Simulation summary

Compound & Case & Theory & Remark & Quadrupole coupling C_Q of ⁶⁷Zn [MHz] \\
\hline
InGaZnO$_4$ in a low-density amorphous state at 4.75 g/cm³ & Zn atom (bonded to 4 O at 1.89 to 2.04 Å), undefected host, quenched structure no. 4 & r2SCAN with semicore states & such values missed their lab check; a learned potential made the glass & 23.4 \\